{"compound": "NaBiTi2O6 (BNT)", "space_group": "R3", "system": "neutral bismuth-site vacancy (V_Bi), 40-atom supercell, elemental reference states", "method": "r2SCAN", "energy of formation [eV]": 5.59}
{"compound": "Al2 B1 Ga1 N2 P2", "space_group": "Pm", "method": "HSE06@PBE", "calculated VBM–CBM gap [eV]": 1.65}
{"compound": "NaTl-type LiZn", "space_group": "Fd-3m", "system": "(111) slab, 3.5 Å thick layer", "method": "PBEsol", "E_surf [J/m2]": 1.38}
{"compound": "tetragonal rutile vanadium(IV) oxide", "system": "(100) slab, 11.3 Å thick layer", "method": "r2SCAN", "D(E) averaged from about 0.2 eV below to about 0.2 eV above EF [states/eV per atom]": 0.330, "spin polarization P close to the Fermi level [%]": 100, "maximum atom-resolved spin moment [μ_B]": 1.061}
{"compound": "Ge4 Ti1 V1", "space_group": "F222", "method": "PBE", "calculated VBM–CBM gap [eV]": 0.00}
{"compound": "C1 Ge1 Si1 Sn1", "space_group": "P3m1", "system": "(11-20) slab, 3.7 Å thick layer", "method": "PBE", "IP [eV]": 4.85}
{"compound": "Ga2ScAlO6", "space_group": "R3", "method": "MACE-MPA-0 (machine-learned potential)", "incompressibility [GPa]": 188}
{"compound": "full-Heusler TiRu2Al", "system": "platinum dopant on a ruthenium site (Pt_Ru), on 1 of 16 sublattice sites", "method": "r2SCAN", "remark": "doubtful", "D(E) averaged from about 0.4 eV below to about 0.4 eV above EF [states/eV per atom]": 0.588}